Computed values

Task: estimate the GGA-PBEsol result for rhombohedral Cd4SSe2Te (R3m, #160) (lattice fixed to that of Hg4SSe2Te).
Answer: lowest optical phonon at the zone centre (negative if imaginary) 26.00 cm⁻¹

Q: What does HSE give for CsRbGeBr4 (I4mm) (+2% biaxial strain in the (110) plane)?
A: The computed smallest direct gap is 1.720 eV.

Task: estimate the r²SCAN result for monoclinic Cd4Hg2S3Se2Te (Cm, #8) (remark: doubtful: the gap is so narrow that the bands may be inverted).
Answer: hole mass (harmonic mean over directions) 0.157 m_e

Q: What does HSE12s give for trigonal LuSi2SrZn2 (P-3m1, #164) (lattice fixed to that of SrLaZn2Si2)?
A: The density of states within about 0.2 eV of the Fermi level is 0.407 states/eV per atom.

Q: What does r²SCAN give for Cs2Li4PSb (Pmm2)?
A: The formation energy is -0.67 eV per atom.

Q: What does r²SCAN give for orthorhombic NbTaW4 (Cmmm, #65)?
A: The resistivity at 300 K is 4.1 μΩ cm.

Q: What does HSE give for triclinic As2Nb5P4Ta (P1, #1)?
A: The computed band gap is 0.00 eV.

Q: What does PET-OMAD-S (machine-learned potential) give for half-Heusler MgPtSb (F-43m, #216)?
A: The shear modulus (Hill average) is 34.69 GPa, the Young's modulus (Hill average) is 92.80 GPa, the elastic constant C11 is 134.5 GPa, the elastic constant C12 is 75.61 GPa, the elastic constant C44 is 38.72 GPa and the Poisson's ratio (Hill average) is 0.338.